Simulation summary

Crystal; Space group; System; Theory; Remark; Result
Ta2WTiC4; Cmmm; -; MACE-MPA-0 (machine-learned potential); -; lowest optical phonon at the zone centre (negative if imaginary) 41.74 cm⁻¹
Ti-Ni-Cd compound TiNi6Cd; P4/mmm, #123; -; DFT-r2SCAN; -; "density 8.900 g/cm³; mean distance to the nearest neighbour 2.522 Å; lattice constant a 3.633 Å; lattice constant c 7.245 Å; mean distance from the Ti site to its 12 nearest neighbours 2.527 Å"
magnesium cadmium mercury telluride MgCdHg4Te6; P3m1, #156; +0.5% biaxial strain in the (0001) plane; DFT-r2SCAN; -; volume 35.4 Å³/atom
Mg-Sc-Zn-Pt compound MgScZnPt; P4mm, #99; -; PET-MAD-S 1.6 (machine-learned potential); -; "shear modulus (Hill average) 38.91 GPa; Young's modulus (Hill average) 100.2 GPa; elastic constant C11 108.2 GPa; elastic constant C12 75.14 GPa; elastic constant C13 58.50 GPa; elastic constant C33 106.3 GPa"
aluminum vanadium oxide AlVO4; P2/c, #13; -; DFT-HSE06; -; theoretical band gap 2.80 eV
MgGa2HfO6; R3; +1.2% uniaxial strain along [11-20]; DFT-PBEsol; -; "lowest optical phonon at the zone centre (negative if imaginary) 139.2 cm⁻¹; mean electronic relative permittivity 4.326; long-wavelength refractive index (mean over directions) 2.080"
rubidium lithium zirconium fluoride RbLiZrF6; P312, #149; -; DFT-PBEsol; -; volume 17.2 Å³/atom
In3PAs2; Imm2, #44; -; GFN1-xTB (tight binding); -; lowest optical phonon at the zone centre (negative if imaginary) 26.27 cm⁻¹
W-Al compound WAl; P4/mmm, #123; -; DFT-HSE06; -; "density of states within about 0.2 eV of the Fermi level 0.442 states/eV per atom; mean Fermi velocity 8.735 10⁵ m/s"
Hf2SnSSe5; Cm; +3% uniaxial strain along [010], other dimensions held; r2SCANh; -; theoretical band gap 0.71 eV
Cu2GaAlSe3S; P1, #1; -; DFT-r2SCAN; -; "hole mass (harmonic mean over directions) 0.411 m_e; highest zone-centre vibration of the computed cell 410.1 cm⁻¹; energy of mixing from Cu2GaAlSe4 and Cu2GaAlS4 in the I-4 structure 4.128 meV/atom"
gallium arsenide GaAs2; Pa-3, #205; -; PET-OMAD-S (machine-learned potential); without LO-TO splitting; highest zone-center phonon 234 cm-1
Mg-Cd-Sn-Bi compound MgCdSn2Bi4; I-4, #82; -; SevenNet-l3i5 (machine-learned potential); without LO-TO splitting; highest zone-center phonon 216 cm-1
Al4Se3S3; Cm, #8; +0.5% uniaxial strain along [001]; HSE06+D3(BJ); -; theoretical band gap 2.24 eV
Al-La-Pt-Au compound AlLaPtAu; R3m, #160; -; HSE12s; -; theoretical band gap 0.00 eV
Li2BaCaP2; P-3m1; -; MS1; -; hole mass (harmonic mean over directions) 0.297 m_e